First-principles data

Ba1 C6 Ta4 (space group P4/mmm)
functional: WC
volume: 15 Å³/atom

Co2 Cu2 Ni1 (space group P-1), P-1-ordered, unlike-pair fraction 61%
functional: optPBE-vdW
total magnetic moment per atom: 0.7 μB/atom